Computed values

Q: What does r2SCAN give for LaRh3 (R-3m, no. 166)?
A: The La RMS displacement per axis at 298 K is 0.097 angstrom and the Rh RMS displacement per axis at 298 K is 0.097 angstrom.

Q: What does r2SCAN give for Zr4CuP (P4/mcc, no. 124)?
A: The Zr RMS displacement per axis at 298 K is 0.074 angstrom, the Cu RMS displacement per axis at 298 K is 0.083 angstrom and the P RMS displacement per axis at 298 K is 0.082 angstrom.

Task: estimate the r2SCAN result for SrCa4P8 (C2/m, no. 12).
Answer: Sr RMS displacement per axis at 298 K 0.099 angstrom, Ca RMS displacement per axis at 298 K 0.097 angstrom and P RMS displacement per axis at 298 K 0.085 angstrom

Q: What does r2SCAN+rVV10 give for MgGaAlSe4 (I-4)?
A: The Mg RMS displacement per axis at 298 K is 0.119 angstrom, the Ga RMS displacement per axis at 298 K is 0.103 angstrom, the Al RMS displacement per axis at 298 K is 0.106 angstrom and the Se RMS displacement per axis at 298 K is 0.106 angstrom.